{"formula": "α-cristobalite SiO2(101) with 4.9 single silanols per nm²", "case": "reaction O-GeH3* + NH3 → O-GeH2(NH2)* + H2 (co-reactant's ligand exchange; following O-H* + Ge2H6 → O-GeH3* + GeH4; the grafted Ge is bonded to one O of the surface; GeH3 = germyl), 1.63 nm² cell", "xc": "r2SCAN+rVV10", "saddle-point distance R(Ge···N) of the bond formed in the reaction [angstrom]": 1.98, "saddle-point distance R(H···O) of the bond formed in the reaction [angstrom]": 1.79, "dTS(H-H) for the new bond [angstrom]": 0.97, "TS bond length of the scissile N-H bond [angstrom]": 1.04, "TS bond length of the scissile O-H bond [angstrom]": 1.26, "TS bond length of the scissile Ge-H bond [angstrom]": 1.96}
{"formula": "hydroxylated monoclinic HfO2(-111), with 2.3 terminal OH and 2.3 bridging OH per nm²", "case": "band of the antisymmetric In-C stretch of CH3 bonded to In (one mode per cell) at the reacting site after the step O-H* + InMe3 → O-InMe2* + CH4, 1.3 nm² cell", "xc": "r2SCAN+rVV10", "remark": "such values missed their lab check in r2SCAN+rVV10; noisy force constants; the product may have lower forms", "harmonic wavenumber [cm^-1]": 523, "harmonic band position after H → D exchange [cm^-1]": 485}